Calculated properties

* gas-phase dissociation Mo(NtBu)F2⁺ → MoF2 + NtBu⁺ (rearranged): ωB97M-V//ωB97X-D3(BJ) (remark: not checked against measurements) dissociation energy at 0 K 2.85 eV
* am-Ga2O3, O atom (neighbours Ga at 1.90 Å (which has 4 O), Ga at 1.93 Å (5 O), Ga at 1.93 Å (4 O)), quenched sample no. 2, free of defects: HSE06 ΔSCF on r2SCAN geometries (remark: not checked against measurements; a learned potential made the glass) O 1s XPS binding energy shift vs. the mean over O atoms in the defect-free film 0.38 eV
* amorphous SiO2 with 4.1 OH groups per square nanometer, reaction O-SiH3* + H2O → O-SiH2(OH)* + H2 (co-reactant's ligand exchange; following O-H* + SiH3(NiPr2) → O-SiH3* + HNiPr2; the grafted Si is bonded to one O of the surface), periodic surface cell, 1.45 nm²: r2SCAN+rVV10 (remark: not checked against measurements; one patch of a glass that a learned potential made) adsorption energy before reaction (negative if bound) -0.68 eV, E(separated products) − E(separated reactants) -1.33 eV, energy of reaction from isolated reactants to adsorbed products, before any product desorbs -1.36 eV, energy needed to release the adsorbed product into the gas phase 0.03 eV
* dissociation of adsorbed CH3NH2 into CH3NH* and H* on Si-terminated Mo3Si(110): rev-vdW-DF2 (remark: this method missed its lab check) activation barrier relative to the adsorbed reactant 1.36 eV, Ea,app (from the gas-phase reactant) 0.07 eV
* initially bare GaN(10-10), after adsorbing 12.2 F per nm², removal of one surface atom as GaF3(g), 0.99 nm² cell: RPBE//r2SCAN+rVV10 (remark: not checked against measurements; a rebuilt layer, which a real surface needn't reach; an upper bound) energy cost of removal at the easiest site found, with any ligands abstracted from the surface 2.36 eV
* single Mo adatom on a 1-ML pseudomorphic Ti overlayer on Ta(110): transition-state theory on RPBE with PBEsol's prefactor (remark: not checked against measurements; the added element's arrangement is assumed; the prefactor is assumed, and may be tenfold off) per-path rate constant for adatom exchange with a surface atom at 25 °C 0.066 s⁻¹, per-path rate constant for adatom exchange with a surface atom at 100 °C 41 s⁻¹, per-path rate constant for adatom exchange with a surface atom at 250 °C 62000 s⁻¹, per-path rate constant for adatom exchange with a surface atom at 400 °C 3.6e+06 s⁻¹
* gas-phase InHI fragmenting into InH and atomic iodine: B2GP-PLYP-D3(BJ)//ωB97X-D3(BJ) (remark: not checked against measurements) ΔE_diss(0 K) 1.65 eV
* dissociative electron capture by gaseous SnCl2Br2 to give SnClBr2 + Cl⁻: PBE0-D3(BJ)//ωB97X-D3(BJ) (remark: not checked against measurements) thermochemical threshold at 0 K -0.10 eV
* B on Sn's site in free-standing monolayer 1T-SnS2: HSE06 hybrid DFT (remark: a further charge may be stable; a charge is only barely stable) stable charge state at midgap Fermi level 1 e, most positive thermodynamically stable charge 2 e, minimum stable charge state -1 e
* amorphous Al2O3 surface bearing 7.2 OH groups per nm², dicarbonyl(methylcyclopentadienyl)(nitrosyl)molybdenum adsorbed on a full inhibitor layer of acetylacetone (enol) (bound by Hacac + OH* → C5H7O2* + H2O; 3.6 per nm²), less one molecule per cell,, 1.11 nm² periodic slab, gas held at 10 Pa: transition-state theory on optB88-vdW//r2SCAN+rVV10 (remark: not checked against measurements; one patch of a glass that a learned potential made; the slab has a lower form; with estimated vibrations) log10 θeq of the intact molecule at 250 °C, neglecting reactions -6.5
* neutral He atom interacting with a neutral Hg atom in vacuum, lowest electronic state found, classical scattering, repulsive part of the potential, vs. center-of-mass energy: scalar-relativistic PBE0 (remark: not checked against measurements) momentum-transfer cross section at 100 eV 1.86 Å², momentum-transfer cross section at 300 eV 0.960 Å², momentum-transfer cross section at 1000 eV 0.416 Å², momentum-transfer cross section at 3000 eV 0.166 Å²
* gaseous ScH(OMe)2⁻, doublet, anion of: hydridodimethoxoscandium: ωB97X-D3(BJ) vibrational zero-point energy 2.330 eV